Q: What does hybrid DFT (HSE06) give for Cs2F12LiMo3 (No. 166)?
A: The theoretical VBM–CBM gap is 3.52 eV.

Task: estimate the r2SCAN+rVV10 result for C15H13ClN2O3 (No. 2).
Answer: theoretical VBM–CBM gap 2.15 eV